Pb3SeTe2 (P-3m1), (10-10) surface, 11.8 Å film
functional: DFT-LDA
remark: doubtful: it includes the strain energy of another functional's geometry
surface energy per unit area: 0.48 J m⁻²

monoclinic HfVO4 (010) surface (No. 7), slab thickness = 9.9 Å
functional: PW91
remark: doubtful: it includes the strain energy of another functional's geometry
surface energy per unit area: 1.32 J m⁻²

orthorhombic TiO2 (001) surface (No. 62), slab thickness = 13.5 Å
functional: Buckingham (force field)
surface energy per unit area: 0.74 J m⁻²
lab value: TiO2 (rutile, P42/mnm): mean surface energy 2.2 J/m² (anhydrous surface)

monoclinic NiNbO4 (010) surface (No. 13), slab thickness = 10.9 Å
functional: r²SCAN+rVV10
surface energy per unit area: 1.47 J m⁻²

monoclinic LiNiO2 (100) surface (No. 12), slab thickness = 7.1 Å
functional: PET-OMat-S (machine-learned potential)
surface energy per unit area: 1.20 J m⁻²

MnSnGe (P4/nmm), (100) surface, 6.5 Å film
functional: SevenNet-0 (machine-learned potential)
remark: not the ground state
surface energy per unit area: 0.54 J m⁻²

tetragonal TiNbN2 (001) surface (No. 141), slab thickness = 4.3 Å
functional: DFT (PBEsol)
surface energy per unit area: 1.50 J m⁻²

monoclinic CaZrCo4Si4 (010) surface (No. 12), slab thickness = 5.7 Å
functional: r2SCAN meta-GGA
remark: doubtful: it includes the strain energy of another functional's geometry
surface energy per unit area: 2.33 J m⁻²

orthorhombic SnSiO4 (100) surface (No. 31), slab thickness = 4.5 Å
functional: PBE+D3(BJ)
remark: doubtful: it includes the strain energy of another functional's geometry
surface energy per unit area: 1.78 J m⁻²

monoclinic Pb5Se3Te2 (100) surface (No. 12), slab thickness = 19.1 Å
functional: DFT-LDA
remark: doubtful: it includes the strain energy of another functional's geometry
surface energy per unit area: 0.50 J m⁻²

tetragonal TlInTe2 (100) surface (No. 140), slab thickness = 12.6 Å
functional: DFT (PBEsol)
surface energy per unit area: 0.20 J m⁻²

AlB2-type NbB2 (P6/mmm), (10-11) surface, 8.3 Å film
functional: PET-OMat-S (machine-learned potential)
surface energy per unit area: 1.89 J m⁻²

Ta2NbC3 (C2/m), (100) surface, 20.0 Å film
functional: DFT (PBEsol)
surface energy per unit area: 1.79 J m⁻²

Au (Fm-3m), (111) surface, 4.7 Å film
functional: DFT (PBE)
remark: doubtful: it includes the strain energy of another functional's geometry
surface energy per unit area: 0.53 J m⁻²
lab value: Au (fcc, Fm-3m): mean surface energy 1.4 J/m² (solid surface tension)

NbP (I41md), (110) surface, 7.1 Å film
functional: SevenNet-0 (machine-learned potential)
surface energy per unit area: 1.68 J m⁻²

monoclinic Y2ScGaN4 (010) surface (No. 8), slab thickness = 4.9 Å
functional: r2SCAN meta-GGA
surface energy per unit area: 2.47 J m⁻²